[r2SCAN meta-GGA] single Cl atom inserted into amorphous Ta50Si20N30, in one cell, at the most stable site, with nearby atoms Ta 2.54, Ta 2.60, N 2.72, Ta 2.77, Ta 2.87, N 2.88, Ta 2.88, N 2.92 Å away, without zero-point energy (remark: not checked against measurements; a site's energy may be too low, if the glass itself settled; a most stable site has a host atom moved to another place, and a lower one may have been missed; a learned potential made the glass): energy change per atom on dissolving from Cl2 gas into the most stable site = -0.06 eV
[r2SCAN meta-GGA] tetragonal PbTiO3 (space group P4mm), K_i: closest potassium–oxygen distance, charge state +1 = 2.41 angstrom
[r2SCAN meta-GGA] amorphous InGaZnO_x (In/Ga/Zn molar ratio 2/1/1), 14 O atoms (those within 4 Å of the defect) at an O vacancy holding one H (charge -1; as H on metal; the missing O was bonded to 3 In and 1 Zn; nearest metals Zn at 1.7 Å, In at 1.9 Å, In at 2.0 Å, In at 2.4 Å and Ga at 3.7 Å) (remark: not checked against measurements; a learned potential made the glass; it may ionize in a larger cell; metals trap two of the electrons, and in HSE06 such forms are almost never as stable as charge +1; without the cell's charged background, about 0.2 eV higher per unit of positive charge): initial-state contribution to the mean oxygen 1s binding-energy shift from the same atoms in the absence of the defect = -0.14 eV
[one-shot HSE06 on r2SCAN+rVV10 orbitals and geometries] free-standing rutile (P42/mnm) GeO2(110) slab with 4 cation layers, (2×1) surface cell of 36 Å², 4 HF adsorbed per side (remark: not checked against measurements; some molecules are loosely bound and turn easily; sensitive to the arrangement of H; the k-mesh can miss a band edge): depth of the bulk conduction band minimum below the mean vacuum level of the two faces = 5.71 eV
[HSE06 hybrid DFT] interstitial O in amorphous In-Ga-Zn oxide (In:Ga:Zn = 2:1:3), at a site where it rests at charge 0 as a peroxide ion, with O bonded to Zn at 1.98 Å, Zn at 2.06 Å, Zn at 2.07 Å, and O bonded to Zn at 1.92 Å, In at 2.20 Å (remark: a learned potential made the glass; not checked against measurements, and a related check on crystals missed; a single hole may be bound too weakly; one site in one model): effective electron correlation energy (U) = -0.77 eV
[HSE06//r2SCAN+rVV10] Br adsorbed on clean InP(110), coverage 4.1 nm⁻², removal of one surface atom as InBr(g), 1.47 nm² supercell (remark: not checked against measurements; a rebuilt layer, which a real surface needn't reach; an upper bound): E_removal (easiest site found, any ligands from the surface) = 2.95 eV
[LAK on r2SCAN geometries] amorphous InGaZnO_x (In/Ga/Zn molar ratio 1/3/6), O atom (bonded to 2 Ga and 1 Zn; 3.69 Å from the defect) at an O vacancy holding one H (charge +1; as H on metal; the missing O was bonded to 1 Ga and 3 Zn; nearest metals Ga at 1.7 Å, Zn at 2.0 Å, Zn at 2.1 Å, Zn at 2.6 Å and Zn at 3.4 Å) (remark: such values missed their lab check; a learned potential made the glass): ¹⁷O quadrupole coupling constant (C_Q) = 5.71 MHz
[HSE06 hybrid DFT] zinc-blende SiGe (space group F-43m), interstitial Mn, an ordered alloy, charge +1, spin 2, about C3v symmetry, nucleus: Si with 1 Mn at 2.40 Å and 4 Ge at 2.40 to 2.47 Å, 2.4 Å from the atom with the most spin: N↑ − N↓ in the atom's Voronoi cell = 0.011 electrons, net s-electron spin within the atom's projector augmented-wave sphere = -0.008 electrons, PAW-sphere p spin population of the atom = 0.004 electrons, atomic d spin population ρd (PAW sphere) = -0.003 electrons
[r2SCAN+rVV10] wurtzite GaN co-doped with Mg (25% of cation sites) and Ge (25% of cation sites), stress-free, single Ga24Mg12Ge12N48 special quasirandom structure, collective polarization reversal through the hexagonal-BN-like intermediate (remark: this method missed its lab check; real films switch at far lower fields): intrinsic Ec from the steepest slope of the path (forward) = 39.1 MV/cm, intrinsic Ec from the steepest slope of the path (backward) = 37.4 MV/cm
[r2SCAN meta-GGA] amorphous In-Zn oxide (In:Zn = 5:1), Zn atom (bonded to 4 O; 2.70 Å from the defect) at an O vacancy holding one H (charge -1; as H on metal; the missing O was bonded to 3 In; nearest metals In at 1.7 Å, In at 1.9 Å, In at 2.3 Å, Zn at 3.0 Å and In at 3.8 Å) (remark: not checked against measurements; a learned potential made the glass; it may ionize in a larger cell; metals trap two of the electrons, and in HSE06 such forms are almost never as stable as charge +1; without the cell's charged background, about 0.2 eV higher per unit of positive charge; with the core hole its sign may differ): Zn 1s binding energy shift in the initial-state approximation, relative to the Zn mean in the pristine film = 0.12 eV, initial-state Zn 1s core-level binding energy shift relative to the same atom in the defect-free structure = 0.02 eV
[r2SCAN meta-GGA] amorphous gallium zinc oxide with an atomic Ga:Zn ratio of 1:5, H atom (of a hydroxyl; nearest O at 0.977 and 1.91 Å; its O has Zn at 1.98 Å (which has 4 O), Zn at 2.07 Å (5 O), Zn at 2.40 Å (5 O)) at interstitial H (charge +1; as a hydroxyl; nearest metals Zn at 2.4 Å, Zn at 2.5 Å, Zn at 2.6 Å, Zn at 2.8 Å and Zn at 2.8 Å) (remark: such values missed their lab check, which had only other elements; a learned potential made the glass): ²H quadrupolar coupling constant (C_Q) = 0.258 MHz, electric field gradient asymmetry parameter = 0.03
[HSE06 ΔSCF on r2SCAN+rVV10 geometries] monoclinic ZrO2(-111) hydroxylated to 4.5 bridged OH groups/nm², O atom (bonded to S, and to Zr of the surface) of intact adsorbed MeSO3H, coverage = 0.75/nm2 (remark: not checked against measurements; at best metastable, as a reacted form is lower; a bond of the surface opens): ΔBE(O 1s) relative to gas-phase MeSO3H (O bonded to S) = -1.25 eV
[HSE06 on r2SCAN geometries] amorphous InGaZnO_x (In/Ga/Zn molar ratio 1/1/2), O atom (bonded to 2 In and 1 Zn at 1.91 to 2.05 Å), pristine, quenched model 8 (remark: such values missed their lab check; a learned potential made the glass): ¹⁷O quadrupole coupling constant (C_Q) = 5.84 MHz
[r2SCAN+rVV10] F/NH-terminated β-Si3N4(0001) (6.0 F/nm², 6.0 NH/nm²), etch step (*N)SiF3 + HF(g) + H2O(g) → *NH + H2O(g) + SiF4(g) (HF breaking the last Si-N back bond, with H2O as the proton's relay; once the site has reacted with 2 HF), cell area 1.50 nm² (remark: this method missed its lab check on barriers): energy barrier from the adsorbed reactants to the transition state = 1.19 eV, transition-state energy relative to the separated reactants = 0.06 eV, backward barrier from the surface-bound products = 1.67 eV
[ωB97M-V/SMD//B3LYP-D4] first intermediate in the aqueous cleavage of the Si-O bond of Si(C(CH3)3)(OH)2-OSiH3 (a cluster model of a low-k film or a silane's monolayer) by HF, 3 further explicit waters, etchant at 1 mol/L, associative path; at this point: adduct: bond order (Wiberg) of the Si–O linkage to the departing fragment = 0.48, central Si atomic charge (IAO) = 1.79 e, IAO charge q(O) of the leaving atom = -0.98 e, Wiberg bond order (WBO) of the new silicon–fluorine bond = 0.46
[r2SCAN meta-GGA] rutile (TiO2), Cu_Ti, N↑ − N↓ equivalent to 1 μB at q = -2 and 0 μB at q = -3 (remark: depends on the cell's size; this method missed its lab check): ε(2-/3-) − Ev = 1.74 eV, Ec − ε(2-/3-) = 0.48 eV
[r2SCAN meta-GGA] cubic SrTiO3 (Pm-3m) with Sn on 6.25% of the Ti sites (1.0×10²¹ cm⁻³), periodic array of neutral dopants, at the undoped r2SCAN lattice (remark: not checked against measurements; forms that distort the whole host were lower): mean stress-free linear lattice strain = 0.253 %, solute lattice expansion coefficient (linear strain per solute number density) = 2.41 Å3, calculated strain-only band gap change ΔEg on doping = -0.017 eV
[PBEsol on r2SCAN+rVV10 geometries] ferroelectric Pca2_1 Hf0.5Zr0.5O2(001) film sandwiched between Mo(110) electrodes under short-circuit conditions, 8 cation planes thick, ordered alloy, bcc Mo strained to fit the film, abrupt single-domain model, polarization counted from cubic fluorite, with 1/2 O added and 1/2 H added for each outermost cation at its top interface (remark: not checked against measurements; such voltages were far off in lab checks, mostly with the wrong sign): built-in bias from the top-minus-bottom electron barrier difference at zero electric displacement = 0.09 V
[DD-r2SCAN] baddeleyite-type HfO2, V_O–Mg_Hf pair, O site surrounded by 3 Hf atoms averaging 2.08 Å away, m_tot(q = +1) = 1 μB, m_tot(q = 0) = 0 μB (remark: one charge is never the lowest (negative U); such values missed their lab check): vertical transition energy for radiative electron capture, initial charge state +1 = 3.75 eV
[ωB97M-V without VV10//ωB97X-D3(BJ)] gaseous InCl2(hmds), name: (bis(trimethylsilyl)amido)dichloroindium: permanent electric dipole moment = 3.39 D
[harmonic transition-state theory on rev-vdW-DF2] reaction CH3OH* → CH3O* + H* on Ru(0001) precovered with 1.3 hfac per nm², 1.59 nm² cell, hfac: hexafluoroacetylacetonate (remark: this method missed its lab check on clean surfaces' barriers; the barrier may be too high, as the path starts above the reactants' lowest state): 200 °C forward rate constant, log10(k/s⁻¹) = 3.5, 300 °C forward rate constant, log10(k/s⁻¹) = 5.3, 400 °C forward rate constant, log10(k/s⁻¹) = 6.6, log10 of the reverse rate coefficient in s⁻¹ per surface site at 300 °C, for unit coverages of the reacting species = 0.1
[LAK on r2SCAN geometries] amorphous gallium zinc oxide with an atomic Ga:Zn ratio of 5:1, O atom (bonded to 2 Ga and 1 Zn; 2.66 Å from the defect) at an O vacancy holding one H (charge -1; as H on metal; the missing O was bonded to 2 Ga and 1 Zn; nearest metals Ga at 1.6 Å, Ga at 1.6 Å, Zn at 2.3 Å, Ga at 2.9 Å and Ga at 3.1 Å) (remark: such values missed their lab check; a learned potential made the glass; metals trap two of the electrons): ¹⁷O quadrupole coupling constant (C_Q) = 5.26 MHz
[RPBE//r2SCAN+rVV10] SnO2(110) (rutile, fluorinated, F coverage 9.3 nm⁻²), reaction Sn(CF3COO)* + 3 F* → Sn vacancy + SnF3(CF3COO)(g) at a top Sn atom (originally bonded to 5 O and 1 F), 1.29 nm² supercell (remark: not checked against measurements; sensitive to the slab's thickness): desorption energy of the etching product = 2.24 eV
[HSE06 hybrid DFT] bixbyite In2O3, Ga_In–C_O pair, charge +3, spin 1/2, on the In site with 6 O at a mean 2.19 Å, about C1 symmetry, nucleus: In with 5 O at 2.09 to 2.31 Å, 3.4 Å from the atom with the most spin (remark: probably depends on the cell's size; the isotropic part lacks core polarization): smallest-magnitude principal value of the ¹¹⁵In hyperfine tensor = 241 MHz, intermediate-magnitude principal value of the ¹¹⁵In hyperfine tensor = 241 MHz, A(¹¹⁵In) principal value (largest in magnitude) = 244 MHz
[HISS] Si dangling bond (backed by three O) with Sb in place of the Si near the interface of nitrided SiO2 on Si(001), 5.9 Å into the a-SiO2 from interface 1 (remark: one site in one model; shallow levels aren't counted): stable charge state throughout the Si band gap = 0.00 e
[r2SCAN meta-GGA] amorphous indium gallium oxide with an atomic In:Ga ratio of 2:1, In atom (with a share of the trapped electrons; neighbours O at 2.14, 2.24 and 2.30 Å; H at 2.10 Å; nearest metal Ga at 2.62 Å; 1.52 Å from the defect) at an O vacancy holding one H (charge -1; as H on metal; the missing O was bonded to 1 In and 2 Ga; nearest metals In at 1.5 Å, Ga at 2.1 Å, Ga at 2.1 Å, In at 3.2 Å and Ga at 3.4 Å) (remark: such values missed their lab check, which had only other elements; a learned potential made the glass; the structure isn't a minimum in HSE06; it may ionize in a larger cell; metals trap two of the electrons, and in HSE06 such forms are almost never as stable as charge +1): C_Q (e²qQ/h) of ¹¹⁵In = -339 MHz, electric field gradient asymmetry parameter = 0.41
[r2SCAN meta-GGA] cubic Sc2O3, H_i–V_O pair, charge 0, C1 symmetry, local vibrational mode: the highest of 2 (remark: the H fills the vacancy): fraction of the mode's kinetic energy localized on the defect's H atom = 0.99, displacement angle θ relative to ⟨110⟩ (defect H) = 14 degrees
[HSE06-D3(BJ)//r2SCAN+rVV10 with a CCSD(T) cluster correction] Ge(111) with a single hydrogen atom chemisorbed on each first-layer germanium atom, etch step (*Ge)SiH2(OH) + HCl(g) → *GeH + SiH2Cl(OH)(g) (HCl breaking the last Si-Ge back bond), cell area 1.25 nm² (remark: not checked against measurements): pre-reaction adsorption energy (negative = favorable) = -0.28 eV, ΔE_rxn with reactants and products at infinite separation = -0.57 eV, energy change on forming the adsorbed products from the separated reactants = -0.83 eV, desorption energy of the gas-phase product = 0.26 eV
[r2SCAN+rVV10] polar o-phase HfO2 (Pca21, No. 29) with Se at an anion-site fraction of 1.56%, zero stress, Hf32O63Se supercell, lowest-energy unconstrained polarization switching path found for 32 formula units: V/N_cation at the transition state = 33.48 Å3, calculated E_gap (at the transition state) = 3.66 eV
[HSE06 hybrid DFT] O vacancy in the interfacial region of orthorhombic HfO2(100) on amorphous Al2O3, 3-coordinated site (all Al) in amorphous Al2O3, 1.9 Å away from interface 2 (remark: one site in one model; not converged with the cell's size; a lower structure may be missing; this method missed its lab check): trap level Et(+2/0) referenced to EV of orthorhombic HfO2 = 3.74 eV, E_CBM(orthorhombic HfO2) − ε(+2/0) = 2.29 eV, trap energy ET − EV for the +2/0 transition, with respect to the a-Al2O3 valence band = 3.30 eV, E_CBM(a-Al2O3) − ε(+2/0) = 2.14 eV
[HSE06-D3(BJ)//r2SCAN+rVV10] low quartz SiO2(10-10) with 7.6 vicinal silanols per square nanometre, etch step (*O)2SiF2 + HF(g) + NH3(g) → (*O)SiF3 + *OH + NH3(g) (HF breaking the Si-O back bond, with NH3 as the proton's relay; once the site has reacted with 1 HF), cell area 1.31 nm²: calculated Eg of the thin slab before reaction, surface states included = 7.31 eV, vacuum-aligned HOMO level of the starting slab = -9.24 eV, lowest unoccupied level of the slab relative to the vacuum level before reaction = -1.93 eV, calculated thin-slab band gap including surface states after the reaction step and removal of any gaseous product = 7.35 eV, highest occupied energy level of the slab relative to vacuum after the reaction step and removal of any gaseous product = -9.08 eV, lowest unoccupied eigenvalue of the reacted slab, referenced to the vacuum level, with no gas-phase products present = -1.73 eV
[r2SCAN meta-GGA] amorphous indium gallium oxide with an atomic In:Ga ratio of 1:2, Ga atom (bonded to 4 O; 3.67 Å from the defect) at an O vacancy holding one H (charge -1; as H on metal; the missing O was bonded to 3 Ga; nearest metals Ga at 2.0 Å, Ga at 2.0 Å, Ga at 2.6 Å, In at 3.2 Å and Ga at 3.3 Å) (remark: such values missed their lab check; a learned potential made the glass; metals trap two of the electrons, and in HSE06 such forms are almost never as stable as charge +1): NQCC C_Q for Ga-71 = -18.5 MHz, electric field gradient asymmetry parameter = 0.57